DFT results

1. delafossite PdCoO2 (space group R-3m): PBEsol+DMFT long-time d-shell moment in the paramagnet (maximum over sites) 0.091 μ_B, largest equal-time local magnetic moment of any d shell 1.032 μ_B
2. Ru-Ir compound Ru3Ir8 (space group C2/m): PBEsol+DMFT long-time d-shell moment in the paramagnet (maximum over sites) 0.128 μ_B, largest equal-time local magnetic moment of any d shell 1.559 μ_B, quasiparticle mass enhancement 1.062
3. 4Hb-tantalum disulphide, Nb_Ta center (site 1 of 2), 1 in every 12 substituted: PBEsol+DMFT long-time d-shell moment in the paramagnet (maximum over sites) 0.193 μ_B, largest equal-time local magnetic moment of any d shell 1.685 μ_B
4. Mn-Fe-Pd compound Mn2Fe3Pd (space group C2/m), (010)-oriented surface, 3.5 Å thick: PBEsol+DMFT long-time d-shell moment in the paramagnet (maximum over sites) 3.765 μ_B, largest equal-time local magnetic moment of any d shell 3.868 μ_B
5. InCrO2 (space group R-3m), (11-20) surface, 9.0 Å film: PBEsol+DMFT long-time d-shell moment in the paramagnet (maximum over sites) 2.922 μ_B, largest equal-time local magnetic moment of any d shell 3.068 μ_B
6. NbCrP (space group P-62m), (10-10) surface, 11.0 Å film: PBEsol+DMFT long-time d-shell moment in the paramagnet (maximum over sites) 0.974 μ_B, largest equal-time local magnetic moment of any d shell 2.267 μ_B, quasiparticle mass enhancement 1.451
7. alpha-plumbic oxide, Fe_Pb center, 25% Fe-doped: PBEsol+DMFT long-time d-shell moment in the paramagnet (maximum over sites) 2.158 μ_B, largest equal-time local magnetic moment of any d shell 2.507 μ_B
8. Pt-Mn compound PtMn (space group P4/mmm), Si_Mn center, 1 in every 16 substituted: PBEsol+DMFT (remark: not the ground state) long-time d-shell moment in the paramagnet (maximum over sites) 3.914 μ_B, largest equal-time local magnetic moment of any d shell 4.019 μ_B